Simulation summary

TiGe<sub>2</sub>O<sub>6</sub> (P4<sub>2</sub>/mnm, no. 136)
functional: DFT-HSE06
calculated smallest direct band-gap energy E<sub>g</sub>,dir: 3.27 eV

LaBeB<sub>3</sub>O<sub>7</sub> (Pc, no. 7), temperature: 300
functional: DFT-r2SCAN
r2SCAN Boltzmann-transport lattice thermal conductivity κ<sub>l</sub> along the best-conducting direction at 300 K: 10.79 W m⁻¹ K⁻¹
isotope-pure κ<sub>ph</sub> at T = 300 K, averaged over directions (BTE, r2SCAN): 9.49 W m⁻¹ K⁻¹
4-phonon to total scattering rate ratio for heat-carrying modes (phonon BTE, r2SCAN, 300 K): 3.9 %
κ-weighted median phonon MFP (r2SCAN, BTE, 300 K): 43.3 nm
κ<sub>L</sub> along a at 300 K (BTE, r2SCAN): 7.60 W m⁻¹ K⁻¹
b-axis lattice thermal conductivity at 300 K from the Boltzmann transport equation with r2SCAN: 10.79 W m⁻¹ K⁻¹